First-principles data

compound & space group & system & method & remark & ΔE$_{sub}$ [eV] \\
\hline
SnSi$_{2}$N$_{4}$ & P2$_{1}$/m, #11 & B atom occupying a Si lattice site (B$_\text{Si}$) (site 2 of 2), 1/8 substitution & AM05 & doubtful: it includes the strain energy of another functional's geometry & 3.07 \\
In$_{3}$Ga$_{4}$P$_{7}$ & P1, #1 & Al atom occupying an In lattice site (Al$_\text{In}$) (site 2 of 3), 1/6 substitution & PBEsol & - & -0.78 \\
IrPtSi$_{2}$ & P2$_{1}$/m, #11 & Sb atom occupying a Si lattice site (Sb$_\text{Si}$) (6-fold site), 1/16 substitution & PW91 & doubtful: it includes the strain energy of another functional's geometry & 1.87 \\
Cd2Sn2GeO8 & P-1 & Sb substituting for Sn, 1 in 4 & WC & doubtful: it includes the strain energy of another functional's geometry & 1.44 \\
anti-NiAs-type niobium(III) nitride & - & Ta atom occupying a Nb lattice site (Ta$_\text{Nb}$), 1/18 substitution & PBE & - & 0.13 \\
ordered Hf$_{0.5}$Zr$_{0.5}$C & R-3m, #166 & N atom occupying a C lattice site (N$_\text{C}$), 1/14 substitution & PET-OMat-S (machine-learned potential) & - & -2.30 \\
InSbTe3 & - & Cl substituting for Te (next to 3 In and 3 Sb) in a sheet, 1 in 12 & r2SCAN & doubtful: it includes the strain energy of another functional's geometry & -0.99 \\
ordered Sn$_{0.2}$Ge$_{0.8}$ & Cm, #8 & P atom occupying a Sn lattice site (P$_\text{Sn}$) (site 1 of 2), 1/6 substitution & PBE & - & 0.12 \\
La$_{5}$YO$_{9}$ & Cm, #8 & N atom occupying an O lattice site (N$_\text{O}$) (site 1 of 9), 1/18 substitution & r2SCAN & doubtful: it includes the strain energy of another functional's geometry & 5.62 \\
Zr3GeO8 & I-42m & Ta substituting for Zr (4-fold site), 1 in 6 & r2SCAN & doubtful: it includes the strain energy of another functional's geometry & 3.44 \\
K2NaCl3 & P-3m1 & S substituting for Cl (next to 6 K), 1 in 12 & PBEsol & - & 3.56 \\
Cd2STe & P-4m2 & As substituting for Te, 1 in 8 & PBE+D3(BJ) & doubtful: it includes the strain energy of another functional's geometry & 1.30 \\